Simulation summary

At the r2SCAN level, a copper substitutional on iridium (Cu_{Ir}) in tetragonal IrPtSn₄ [P4/mmm, tetragonal] (1 of 4 replaced) shows a substitution energy of 1.55 eV.